crystal, system, method, remark, result
am-Ga2O3, "Ga atom (bonded to 4 O; 3.37 Å from the defect) at an O vacancy (charge 0; the missing O was bonded to 3 Ga; nearest metals Ga at 1.4 Å, Ga at 1.7 Å, Ga at 2.5 Å, Ga at 3.3 Å and Ga at 3.4 Å)", DFT-r2SCAN, such values missed their lab check; a learned potential made the glass, C_Q (e²qQ/h) of ⁷¹Ga 20.4 MHz; quadrupole asymmetry parameter η 0.86
amorphous Ga-Zn-O with Ga:Zn = 5:1, "Ga atom (bonded to 5 O; to 4 O without the defect; 3.15 Å from the defect) at an O vacancy holding one H (charge +1; as H on metal; the missing O was bonded to 3 Ga; nearest metals Ga at 1.7 Å, Ga at 2.7 Å, Ga at 2.8 Å, Ga at 3.1 Å and Ga at 3.4 Å)", LAK on r2SCAN geometries, such values missed their lab check; a learned potential made the glass, C_Q (e²qQ/h) of ⁷¹Ga -15.5 MHz
a-InGaZnO (In:Ga:Zn = 1:4:1), "Ga atom (bonded to 5 O; 2.89 Å from the defect) at interstitial H (charge +1; as a hydroxyl; nearest metals Zn at 2.4 Å, Ga at 2.6 Å, In at 2.7 Å, Ga at 2.9 Å and Ga at 3.3 Å)", HSE06 on r2SCAN geometries, such values missed their lab check; a learned potential made the glass, C_Q (e²qQ/h) of ⁷¹Ga 17.0 MHz
amorphous Ga-Zn oxide (Ga:Zn = 2:1), "Ga atom (bonded to 4 O; 2.96 Å from the defect) at interstitial H (charge -1; as H on metal; nearest metals Ga at 1.6 Å, Ga at 2.5 Å, Ga at 2.9 Å, Ga at 3.0 Å and Ga at 3.2 Å)", DFT-r2SCAN, such values missed their lab check; a learned potential made the glass; usually not the lowest form at this charge, C_Q (e²qQ/h) of ⁷¹Ga -18.8 MHz; quadrupole asymmetry parameter η 0.31
amorphous Ga-Zn oxide (Ga:Zn = 1:1), "Ga atom (bonded to 4 O; 3.97 Å from the defect) at an O vacancy holding two H (charge 0; as two H on metals; the missing O was bonded to 2 Ga and 1 Zn; nearest metals Ga at 1.7 Å, Ga at 2.9 Å, Ga at 3.1 Å, Zn at 3.6 Å and Ga at 3.7 Å)", DFT-r2SCAN, such values missed their lab check; a learned potential made the glass; includes a lasting rearrangement of the glass, C_Q (e²qQ/h) of ⁷¹Ga -11.4 MHz; quadrupole asymmetry parameter η 0.88
amorphous In-Ga oxide (In:Ga = 1:5), "Ga atom (bonded to 4 O; 2.60 Å from the defect) at interstitial H (charge +1; as a hydroxyl; nearest metals Ga at 2.5 Å, Ga at 2.6 Å, In at 2.8 Å, Ga at 2.8 Å and In at 2.9 Å)", LAK on r2SCAN geometries, such values missed their lab check; a learned potential made the glass, C_Q (e²qQ/h) of ⁷¹Ga -28.5 MHz
amorphous In-Ga-O with In:Ga = 1:2, "Ga atom (bonded to 4 O; 2.62 Å from the defect) at an O vacancy holding one H (charge +1; as H on metal; the missing O was bonded to 3 Ga; nearest metals Ga at 1.9 Å, Ga at 1.9 Å, Ga at 2.6 Å, In at 3.2 Å and Ga at 3.3 Å)", LAK on r2SCAN geometries, such values missed their lab check; a learned potential made the glass, C_Q (e²qQ/h) of ⁷¹Ga 13.7 MHz
a-InGaZnO (In:Ga:Zn = 1:2:1), "Ga atom (bonded to 4 O; 3.14 Å from the defect) at interstitial H (charge -1; as H on metal; nearest metals Ga at 1.6 Å, Zn at 2.2 Å, Zn at 2.6 Å, Ga at 3.1 Å and Ga at 3.2 Å)", DFT-r2SCAN, such values missed their lab check; a learned potential made the glass; usually not the lowest form at this charge; includes a lasting rearrangement of the glass, C_Q (e²qQ/h) of ⁷¹Ga 12.3 MHz; quadrupole asymmetry parameter η 0.89
a-InGaZnO (In:Ga:Zn = 2:3:1), "Ga atom (bonded to 4 O; 3.51 Å from the defect) at interstitial H (charge -1; as a hydroxyl; nearest metals Zn at 2.3 Å, Zn at 2.4 Å, Ga at 2.5 Å, Ga at 2.6 Å and Zn at 2.7 Å)", LAK on r2SCAN geometries, "such values missed their lab check; a learned potential made the glass; metals trap two of the electrons, and in HSE06 such forms are almost never as stable as charge +1", C_Q (e²qQ/h) of ⁷¹Ga -15.0 MHz